DFT results

formula & space group & functional & shear modulus [GPa] & Young's modulus [GPa] \\
\hline
La2PdGe & P21/m & r²SCAN & 24 & 63 \\
Cs4SnGeSi2 & C2/c & r²SCAN+rVV10 & 9 & 22 \\